compound  symmetry  case  functional  ¹³C Fermi contact term a [MHz]  axial component b of the carbon-13 hyperfine tensor (A∥ = a + 2b) [MHz]  spin-up minus spin-down electron count in the atom's Voronoi cell [electrons]
C  Fd-3m  Pd on C's site, charge -2, spin 1, about C3v symmetry, nucleus: C with 4 C at 1.54 to 1.57 Å, 2.91 Å from the atom with the most spin, mean of 6 alike  PBEsol on HSE06 geometries  5.90  0.56  0.012
4H-SiC  -  vacancy-sulfur pair (V$_\text{Si}$–S$_\text{C}$), 4H polytype, charge 0, spin 1, on the hexagonal site of C and the hexagonal site of Si, about Cs symmetry, nucleus: C with 3 Si at 1.83 Å, with the most spin, mean of 2 alike  PBEsol on HSE06 geometries  41.4  21.1  0.489